formula; space group; system; method; result
La₆Sn₃O₂; #139; +2.4% biaxial (001) strain at constant perpendicular cell length; r2SCAN; "density of electronic states g(E) within roughly 0.4 eV on either side of the Fermi level 0.509 states/eV per atom; E_strain 14.02 meV per atom; half-trace of the in-plane stress tensor (compression negative) 3.090 GPa"
ScAgIn2; Pm-3m; -; r2SCAN; "density of electronic states g(E) within roughly 0.4 eV on either side of the Fermi level 0.501 states/eV per atom; energy per atom referenced to the Fm-3m atomic arrangement -17.00 meV per atom"
ordered PtS₁.₂₅Te₀.₇₅; #6; [100], [010] shear strain component = +4.5%; LDA; density of electronic states g(E) within roughly 0.4 eV on either side of the Fermi level 0.298 states/eV per atom
La₆P₂SbAs₃; #8; -; r2SCAN+D3(BJ)-ATM; density of electronic states g(E) within roughly 0.4 eV on either side of the Fermi level 0.118 states/eV per atom